First-principles data

compound, system, theory, remark, ω_harm (intensity-weighted mean) [1/cm], harmonic wavenumber with deuterium substituted for hydrogen [1/cm]
"hydroxylated α-cristobalite SiO₂(101) (single silanols, 4.9 OH/nm²)", "band of the O-H stretch of weakly hydrogen-bonded OH bonded to Si (2 modes per cell) at the reacting site after the step Ta-O-H* + HfCl4 → Ta-O-HfCl3* + HCl (earlier: TaCl5 binds at O-H and loses Cl as HCl, then H2O replaces the grafted group's Cl with OH, releasing HCl (four times)), 1.6 nm² per periodic cell", r²SCAN+rVV10, such values missed their lab check in r2SCAN+rVV10; the product may have lower forms, 3718, 2707